First-principles data

monoclinic La4GeAsS2 (P2/m), neutral vacancy on the As sublattice (V_As), 32-atom cell, from the pure elements; LDA (remark: doubtful: it includes the strain energy of another functional's geometry); defect formation enthalpy ΔHf 4.0 eV
tetragonal NiLaGeN (P4/nmm), neutral vacancy on the La sublattice (V_La), 32-atom cell, from the pure elements; HSE06 (remark: doubtful: it includes the strain energy of another functional's geometry); defect formation enthalpy ΔHf 4.9 eV